1. Ga2NSb (space group Pmc2_1), -2.4% uniaxial deformation along [100]: optPBE-vdW volume 19.5 Å³ per atom
2. Ti4Bi2Sb5As (space group Amm2): PET-MAD-S 1.6 (machine-learned potential) transverse speed of sound in a polycrystal 2.118 km/s, elastic Debye temperature 251.7 K